[r²SCAN+rVV10] amorphous Si61Al15Mg13Ca11 oxynitride with 45% N (remark: a learned potential made the glass; this method failed its lab check; its conductivities tend to be low): vibrational thermal conductivity at 600 K in the Allen–Feldman model = 1.32 W/m-K
[r²SCAN+rVV10] glassy Si20.4Mg16.3Li4.1O59.2 (remark: a learned potential made the glass; this method failed its lab check; its conductivities tend to be low): vibrational thermal conductivity at 100 K in the Allen–Feldman model = 0.493 W/m-K, vibrational thermal conductivity at 150 K in the Allen–Feldman model = 0.714 W/m-K, vibrational thermal conductivity at 200 K in the Allen–Feldman model = 0.867 W/m-K, vibrational thermal conductivity at 250 K in the Allen–Feldman model = 0.973 W/m-K, vibrational thermal conductivity at 400 K in the Allen–Feldman model = 1.15 W/m-K, vibrational thermal conductivity at 500 K in the Allen–Feldman model = 1.21 W/m-K
[r²SCAN+rVV10] glassy Al28.8Hf3.8Zr3.8La1.9O61.5 (remark: a learned potential made the glass; this method failed its lab check; its conductivities tend to be low): vibrational thermal conductivity at 600 K in the Allen–Feldman model = 1.35 W/m-K
[r²SCAN+rVV10] glassy Ta25.3Zr3.8O70.9 (remark: a learned potential made the glass; this method failed its lab check; its conductivities tend to be low): vibrational thermal conductivity at 600 K in the Allen–Feldman model = 0.823 W/m-K
[r²SCAN+rVV10] glassy Al–La–O–N (26.2 at.% Al, 19 at.% La, 29.1 at.% O and 25.8 at.% N) (remark: a learned potential made the glass; this method failed its lab check; its conductivities tend to be low): vibrational thermal conductivity at 600 K in the Allen–Feldman model = 0.928 W/m-K
[r²SCAN+rVV10] amorphous Si79N16H5 at 2.418 g/cm³ (remark: a learned potential made the glass; this method failed its lab check; its conductivities tend to be low): vibrational thermal conductivity at 100 K in the Allen–Feldman model = 0.429 W/m-K, vibrational thermal conductivity at 150 K in the Allen–Feldman model = 0.578 W/m-K, vibrational thermal conductivity at 200 K in the Allen–Feldman model = 0.665 W/m-K, vibrational thermal conductivity at 250 K in the Allen–Feldman model = 0.718 W/m-K, vibrational thermal conductivity at 400 K in the Allen–Feldman model = 0.789 W/m-K, vibrational thermal conductivity at 500 K in the Allen–Feldman model = 0.808 W/m-K
[r²SCAN+rVV10] glassy Si24.3Al10.9O64.9 (remark: a learned potential made the glass; the cells have voids; this method failed its lab check; its conductivities tend to be low): vibrational thermal conductivity at 600 K in the Allen–Feldman model = 1.12 W/m-K
[r²SCAN+rVV10] glassy Ta17.4Ba6.4Ga5.7Ge4O66.5 (remark: a learned potential made the glass; this method failed its lab check; its conductivities tend to be low): vibrational thermal conductivity at 100 K in the Allen–Feldman model = 0.319 W/m-K, vibrational thermal conductivity at 150 K in the Allen–Feldman model = 0.413 W/m-K, vibrational thermal conductivity at 200 K in the Allen–Feldman model = 0.480 W/m-K, vibrational thermal conductivity at 250 K in the Allen–Feldman model = 0.529 W/m-K, vibrational thermal conductivity at 400 K in the Allen–Feldman model = 0.615 W/m-K, vibrational thermal conductivity at 500 K in the Allen–Feldman model = 0.643 W/m-K